Simulation summary

Within LAK with a full core hole on r2SCAN geometries, an O atom (neighbours Ga at 1.80 Å (which has 3 O), Zn at 2.20 Å (5 O), In at 2.22 Å (5 O), In at 2.40 Å (6 O); 2.51 Å from the defect) at an O vacancy (charge +2; the missing O was bonded to 2 In, 1 Ga and 1 Zn; nearest metals Ga at 2.2 Å, In at 2.3 Å, In at 2.6 Å, Zn at 3.7 Å and Zn at 3.7 Å) in amorphous InGaZnO4 of low density (5.53 g/cm³) (1 eV broadening, energy scale calibrated to ZnO's measured peak) (remark: such values missed their lab check; a learned potential made the glass; includes a lasting rearrangement of the glass) is found to have a photon energy at which the O K-edge absorption cross section first reaches 0.25 Mb of 530.85 eV, an absorption-weighted mean photon energy ⟨E⟩ at the O K edge from 528 to 548 eV of 537.92 eV, a X-ray absorption peak energy Ep (O K edge, 1st of 2 peaks) of 532.6 eV and an O K-edge NEXAFS peak energy (2nd peak out of 2) of 537.8 eV.

An O atom (neighbours Zn at 1.96 Å (which has 4 O), In at 2.03 Å (5 O), In at 2.13 Å (5 O); 2.53 Å from the defect) at an O vacancy (charge +2; the missing O was bonded to 4 In; nearest metals In at 2.1 Å, In at 2.3 Å, In at 2.6 Å, In at 2.7 Å and Zn at 3.0 Å) in amorphous InZnO_x (In/Zn = 1/1) (1 eV broadening, energy scale calibrated to ZnO's measured peak) was studied in r2SCAN with half a core hole (remark: such values missed their lab check; a learned potential made the glass; includes a lasting rearrangement of the glass), where its photon energy at which the O K-edge absorption cross section first reaches 0.25 Mb equals 530.48 eV, its absorption-weighted mean photon energy ⟨E⟩ at the O K edge from 528 to 548 eV equals 538.32 eV, its X-ray absorption peak energy Ep (O K edge, 1st of 5 peaks) equals 533.6 eV, its O K-edge NEXAFS peak energy (2nd peak out of 5) equals 536.4 eV, its position of the 3rd of 5 oxygen K-edge X-ray absorption peaks equals 539.7 eV and its O K-edge NEXAFS peak position (4th of 5) equals 542.4 eV.

Within r2SCAN with a full core hole, an O atom (neighbours In at 2.12 Å (which has 5 O), In at 2.16 Å (6 O), In at 2.25 Å (6 O), In at 2.37 Å (6 O)) in amorphous In-Ga-Zn oxide (In:Ga:Zn = 4:2:3) (defect-free, quenched sample 1, 1 eV broadening, energy scale calibrated to ZnO's measured peak) (remark: such values missed their lab check; a learned potential made the glass) is found to have a photon energy at which the O K-edge absorption cross section first reaches 0.25 Mb of 531.47 eV, an absorption-weighted mean photon energy ⟨E⟩ at the O K edge from 528 to 548 eV of 538.30 eV, a X-ray absorption peak energy Ep (O K edge, 1st of 2 peaks) of 532.9 eV and an O K-edge NEXAFS peak energy (2nd peak out of 2) of 538.9 eV.

Within r2SCAN with a full core hole, an O atom (neighbours Zn at 2.05 Å (which has 4 O), In at 2.15 Å (6 O), In at 2.21 Å (5 O), In at 2.27 Å (6 O); 2.4 Å from the defect) at an O vacancy (charge +2; the missing O was bonded to 4 In; nearest metals In at 2.2 Å, In at 2.4 Å, In at 2.4 Å, In at 2.4 Å and Zn at 3.6 Å) in a-InGaZnO (In:Ga:Zn = 5:1:3) (1 eV broadening, energy scale calibrated to ZnO's measured peak) (remark: such values missed their lab check; a learned potential made the glass) is found to have a photon energy at which the O K-edge absorption cross section first reaches 0.25 Mb of 531.74 eV, an absorption-weighted mean photon energy ⟨E⟩ at the O K edge from 528 to 548 eV of 537.89 eV, a X-ray absorption peak energy Ep (O K edge, 1st of 3 peaks) of 533.4 eV, an O K-edge NEXAFS peak energy (2nd peak out of 3) of 537.6 eV and a position of the 3rd of 3 oxygen K-edge X-ray absorption peaks of 546.6 eV.

An O atom (neighbours Ga at 1.81 Å (which has 4 O), In at 2.01 Å (4 O), Zn at 2.02 Å (4 O); 1.88 Å from the defect) at an O vacancy (charge +2; the missing O was bonded to 2 In, 1 Ga and 1 Zn; nearest metals Ga at 2.1 Å, Zn at 2.4 Å, In at 2.4 Å, In at 2.6 Å and Ga at 3.2 Å) in amorphous In-Ga-Zn oxide (In:Ga:Zn = 2:1:2) (1 eV broadening, energy scale calibrated to ZnO's measured peak) was studied in LAK with a full core hole on r2SCAN geometries (remark: such values missed their lab check; a learned potential made the glass), where its photon energy at which the O K-edge absorption cross section first reaches 0.25 Mb equals 531.48 eV, its absorption-weighted mean photon energy ⟨E⟩ at the O K edge from 528 to 548 eV equals 538.65 eV, its X-ray absorption peak energy Ep (O K edge, 1st of 4 peaks) equals 534.3 eV, its O K-edge NEXAFS peak energy (2nd peak out of 4) equals 537.5 eV, its position of the 3rd of 4 oxygen K-edge X-ray absorption peaks equals 539.4 eV and its O K-edge NEXAFS peak position (4th of 4) equals 544.8 eV.

Within LAK with a full core hole on r2SCAN geometries, an O atom (neighbours Ga at 1.87 Å (which has 4 O), Zn at 1.92 Å (3 O), Zn at 1.95 Å (4 O), Zn at 2.14 Å (4 O)) in a-InGaZnO (In:Ga:Zn = 1:3:6) (defect-free, quenched sample 2, 1 eV broadening, energy scale calibrated to ZnO's measured peak) (remark: such values missed their lab check; a learned potential made the glass) is found to have a photon energy at which the O K-edge absorption cross section first reaches 0.25 Mb of 532.62 eV, an absorption-weighted mean photon energy ⟨E⟩ at the O K edge from 528 to 548 eV of 538.99 eV, a X-ray absorption peak energy Ep (O K edge, 1st of 2 peaks) of 534.7 eV and an O K-edge NEXAFS peak energy (2nd peak out of 2) of 546.2 eV.

An O atom (neighbours Zn at 1.98 Å (which has 4 O), In at 2.03 Å (4 O), In at 2.31 Å (7 O), In at 2.35 Å (6 O)) in a-InGaZnO (In:Ga:Zn = 5:1:6) (defect-free, quenched sample 2, 1 eV broadening, energy scale calibrated to ZnO's measured peak) was studied in r2SCAN with half a core hole (remark: such values missed their lab check; a learned potential made the glass), where its photon energy at which the O K-edge absorption cross section first reaches 0.25 Mb equals 530.62 eV, its absorption-weighted mean photon energy ⟨E⟩ at the O K edge from 528 to 548 eV equals 538.57 eV, its X-ray absorption peak energy Ep (O K edge, 1st of 4 peaks) equals 533.3 eV, its O K-edge NEXAFS peak energy (2nd peak out of 4) equals 538.7 eV, its position of the 3rd of 4 oxygen K-edge X-ray absorption peaks equals 541.7 eV and its O K-edge NEXAFS peak position (4th of 4) equals 545.7 eV.

Within r2SCAN with a full core hole, an O atom (of a hydroxyl; neighbours In at 2.12 Å (which has 7 O), In at 2.18 Å (6 O); H at 0.992 Å; 0.99 Å from the defect) at interstitial H (charge +1; as a hydroxyl; nearest metals In at 2.4 Å, In at 2.8 Å, Zn at 2.8 Å, In at 2.8 Å and In at 2.9 Å) in a-InGaZnO (In:Ga:Zn = 3:1:1) (1 eV broadening, energy scale calibrated to ZnO's measured peak) (remark: such values missed their lab check; a learned potential made the glass) is found to have a photon energy at which the O K-edge absorption cross section first reaches 0.25 Mb of 532.84 eV, an absorption-weighted mean photon energy ⟨E⟩ at the O K edge from 528 to 548 eV of 539.50 eV, a X-ray absorption peak energy Ep (O K edge, 1st of 4 peaks) of 534.4 eV, an O K-edge NEXAFS peak energy (2nd peak out of 4) of 536.2 eV, a position of the 3rd of 4 oxygen K-edge X-ray absorption peaks of 539.3 eV and an O K-edge NEXAFS peak position (4th of 4) of 541.2 eV.